With r²SCAN molecular dynamics, we obtain for one impact of a neutral 25 eV Ar atom on α-quartz SiO2(0001) with 9.7 geminal silanols per nm², after adding 5.6 HF per nm² (incident along the normal, aimed at a point 0.1 Å from the highest Si atom, on a line that passes 0.63 Å from O 3.1 Å above the top and 0.63 Å from H 2.6 Å above the top, slab at 0 K) (remark: not checked against measurements; the total energy wasn't well conserved; one trajectory, not a mean) a kinetic energy of the scattered Ar of 0.88 eV, an energy ratio E_1/E_0 of the scattered Ar projectile of 3.5 %, a kinetic energy of the O2H4 (stretched, or already in pieces) (from the loose H3O and H2O) ejected from the front of 0.42 eV, a rotational and vibrational kinetic energy of the O2H4 (stretched, or already in pieces) (from the loose H3O and H2O) ejected from the front (as it comes clear) of 0.66 eV, a kinetic energy of the H2O (loose before the impact) ejected from the front of 0.47 eV and a rotational and vibrational kinetic energy of the H2O (loose before the impact) ejected from the front (as it comes clear) of 0.06 eV.
With r²SCAN molecular dynamics, we obtain for one impact of a neutral 25 eV Ar atom on initially bare TiN(100), after 5.6 exchanges per nm² of N for O (impinging along the normal, 0.1 Å from the highest Ti atom, its line 0.10 Å from an Ti 0.2 Å down from the top and 1.94 Å from an N at the top, 0 K slab) (remark: not checked against measurements; one trajectory, not a mean) a kinetic energy of the scattered Ar of 3.04 eV, an energy ratio E_1/E_0 of the scattered Ar projectile of 12.1 %, an exit angle of the scattered Ar from the surface normal of 13 ° and a change in flight direction of the Ar projectile on reflection of 167 °.
Calculations on one impact of a neutral 25 eV Ar atom on Mo(110) surface with θ_O = 0.5 ML in threefold hollow sites and (2×1) order (θ = 0°, impact point 0.1 Å from the centre of the largest gap among the topmost atoms, trajectory 1.57 Å from Mo 0.1 Å beneath the top and 1.60 Å from Mo 0.1 Å beneath the top, T = 0 K) with r²SCAN molecular dynamics (remark: not checked against measurements; one trajectory, not a mean) yield a kinetic energy of the scattered Ar of 2.63 eV, an energy ratio E_1/E_0 of the scattered Ar projectile of 10.5 %, an exit angle of the scattered Ar from the surface normal of 10 ° and a change in flight direction of the Ar projectile on reflection of 170 °.